Simulation summary

compound  system  theory  remark  result
Si dangling bond back-bonded to three O atoms near the interface of SiO2 on Si0.75Ge0.25(110) strained to Si  4.3 Å into the amorphous SiO2 from interface 2, total charge 0, reaction: Si-H + HCl → Si-Cl + H2  HSE06 + transition-state theory with a kT/h prefactor  one path at one site in one model; an end point may not be fully relaxed; the reactants have a lower arrangement; not checked against measurements  log10 of the ZPE-corrected forward rate constant in s⁻¹ at 125 °C 1.1; log10 of the ZPE-corrected forward rate constant in s⁻¹ at 400 °C 6.2
the reaction SiH3CH3* → SiH2CH3* + H* on Ni-terminated δ-Ni2Si(100) (axes b < a < c) precovered with 7.6 CH3 per nm²  1.05 nm² cell  RPBE//rev-vdW-DF2  the layer rearranges into a higher form than its reference, and a lower one may exist; the search may have missed a lower arrangement of the layer; getting through the layer probably has a higher barrier  Ea,app (from the gas-phase reactant) 1.71 eV
interstitial Nb atom in amorphous hydrogenated silicon carbonitride, a-SiCN:H, containing 39 at.% H  charge state +1, EF at midgap, averaged over the lowest-energy site of each cell  r2SCAN+rVV10 on r2SCAN geometries  not checked against measurements; the glass is a bond-switching model  solution energy referenced to bulk Nb 2.50 eV; solution energy relative to an isolated Nb atom -4.26 eV
a-InGaZnO (In:Ga:Zn = 2:1:3)  In atom (with a share of the trapped electrons; neighbours O at 2.05, 2.15, 2.39 and 2.60 Å; nearest metal Zn at 2.55 Å; 3.89 Å from the defect) at an O vacancy holding one H (charge -1; as H on metal; the missing O was bonded to 3 In and 1 Zn; nearest metals In at 2.0 Å, Zn at 2.4 Å, In at 2.4 Å, In at 2.5 Å and Zn at 2.9 Å)  r2SCAN ΔSCF  not checked against measurements; a learned potential made the glass; metals trap two of the electrons, and in HSE06 such forms are almost never as stable as charge +1; includes a lasting rearrangement of the glass; without the cell's charged background, about 0.2 eV higher per unit of positive charge  XPS chemical shift ΔEb of the In 3d level relative to its mean in the defect-free film -0.07 eV
Si(100)-(2×1), with one H on each dimer atom  band of the Mo-Si stretch of Si bonded to Mo and three Si (mixed with the motion of the slab's own bonds; one mode per cell) at the reacting site after the step Si-H* + Mo(NtBu)2(NMe2)2 → Si-Mo(NtBu)2(NMe2)* + HNMe2, 1.2 nm² cell  PBEsol  not checked against measurements; the product may have lower forms; rough, from few k-points  IR intensity per cell summed over both in-plane directions 0.2 km/mol
the reaction Ru(C2H5)Cp(CO)2* → Ru(C2H4)Cp(CO)2* + H* on Ru(10-15) precovered with 4.1 C2H5 per nm²  1.69 nm² cell  RPBE//rev-vdW-DF2  it binds differently on the clean surface  change in transition-state energy from the clean surface, with both energies relative to the gas 1.75 eV
clean monoclinic ZrO2(001)  ordered monolayer of the carboxylic acid C13H26O2 (R-COOH → RCOO* + H*, R = dodecyl, H* on a surface anion), surface density 2.48 molecules per nm², 2 in each cell  r2SCAN+rVV10 on rev-vdW-DF2 geometries  this kind of calculation missed its lab check; such changes were mostly too negative; the surface may rebuild to a lower form; includes a rearrangement of the surface  work function change upon coating (vacuum level shift, no band bending) -1.23 eV
indium zinc oxide (amorphous, 5 In per 1 Zn)  O atom (bonded to 3 In and 1 Zn; 3.84 Å from the defect) at interstitial H (charge -1; as a hydroxyl; nearest metals In at 2.6 Å, In at 2.7 Å, In at 2.7 Å, In at 3.0 Å and In at 3.1 Å)  r2SCAN  not checked against measurements; a learned potential made the glass; it may ionize in a larger cell; metals trap two of the electrons, and in HSE06 such forms are almost never as stable as charge +1; includes a lasting rearrangement of the glass; without the cell's charged background, about 0.2 eV higher per unit of positive charge; with the core hole its sign may differ  initial-state O 1s core-level binding energy shift relative to the O average in the defect-free film 0.16 eV; initial-state contribution to the O 1s binding energy shift, referenced to the same atom with no defect present 0.09 eV
O_i near the a-HfO2/a-InGaZnO4 interface  0.7 Å from interface 2 inside amorphous InGaZnO4, coordinated by 1 Hf + 1 In + 1 O in the +1 charge state and by 2 Hf + 1 In in the -2 state  r2SCAN  one site in one model; the same calculation in HSE06 missed its lab check  effective U for charge state 0 1.05 eV
β-Si3N4(10-10) with NH2 and NH coverages of 4.5 and 4.5 nm⁻²  etch step (*N)3Si(NH2) + HCl(g) → (*N)3SiCl + NH3(g) (HCl replacing NH2), periodic slab with a lateral area of 1.32 nm²  HSE06-D3(BJ)//r2SCAN+rVV10  r2SCAN+rVV10 missed its lab check on barriers; a higher saddle may lie on the way; a lower path may exist; the saddle covers only a later part of the step; the saddle covers only part of the step  transition-state energy relative to the adsorbed products 0.62 eV
theta-TaN(0001) terminated by Ta  ordered monolayer of the carboxylic acid C19H38O2 (R-COOH → RCOO* + ½ H2, R = octadecyl)  optB88-vdW on rev-vdW-DF2 geometries  not checked against measurements; the uncoated surface has a lower, rebuilt form; a small difference, which magnifies errors; at one density or more, a carboxylate has bent over, and binds through its carbon too  incremental reaction energy per added molecule (4.48 → 5.38 nm⁻², negative if exothermic) -3.5 eV
α-cristobalite SiO2(101) surface with 4.9 single silanol groups/nm²  reaction Zn-O-H* + SiCl4 → Zn-O-SiCl3* + HCl (next cycle's ligand exchange; following O-H* + ZnMe2 → O-ZnMe* + CH4 and then O-ZnMe* + H2O → O-Zn(OH)* + CH4; the grafted Zn is bonded to one O and one OH of the surface), periodic cell with a 1.63 nm² cross section  HSE06-D3(BJ)//r2SCAN+rVV10  -  theoretical HOMO–LUMO gap of the thin slab before reaction (including surface states) 6.74 eV; position of the slab's highest filled level on the vacuum scale prior to the reaction step -8.38 eV; pre-reaction slab LUMO (vs. vacuum) -1.64 eV
amorphous InGaZnO4 of low density (5.24 g/cm³)  O atom (neighbours In at 1.97 Å (which has 4 O), Zn at 2.01 Å (4 O), In at 2.07 Å (5 O)), defect-free, quenched sample 7, 1 eV broadening, energy scale calibrated to ZnO's measured peak  LAK with a full core hole on r2SCAN geometries  such values missed their lab check; a learned potential made the glass  E_onset (O K-edge, σ = 0.25 Mb) 530.71 eV; centroid energy of the O K-edge absorption spectrum between 528 and 548 eV 538.55 eV; position of the 1st of 4 absorption peaks at the O K edge 532.3 eV; O K-edge NEXAFS peak energy (2nd peak out of 4) 535.4 eV; O K-edge absorption peak energy (3rd of 4 peaks) 537.8 eV; E_peak (O K-edge XAS, peak 4 of 4) 546.8 eV
reaction CO* → C* + O* on Si-terminated TaSi2(10-12) precovered with 5.9 O per nm²  simulation cell of 1.53 nm² in the surface plane  rev-vdW-DF2  this method missed its lab check on clean surfaces' barriers; the surface itself rearranges; the barrier may be too high, as the path starts above the reactants' lowest state  ETS − EIS, with the adsorbed reactant as initial state 1.35 eV; reverse barrier height, Eb,rev, from products at infinite separation on the surface 2.89 eV
zinc blende AlN with Sr on 12.5% of the cation sites and Ge on 12.5% of the cation sites  stress-free, one quasi-random Al36Sr6Ge6N48 cell  HSE06 on r2SCAN+rVV10 geometries  not checked against measurements  highest occupied level relative to that of the wurtzite phase, aligned at the anions -0.29 eV; ΔEc relative to wurtzite (anion-aligned) 0.09 eV
CF2 on GaAs(110) with OH on all top Ga sites and H on all top As sites, one per site  0.74 intact molecules per nm²  r2SCAN+rVV10  not checked against measurements; the surface is metastable, as it has a lower form; at best metastable, as a reacted form is lower in r2SCAN+rVV10; a bond of the surface opens  electronic adsorption energy ΔE_ads, exothermic negative -1.21 eV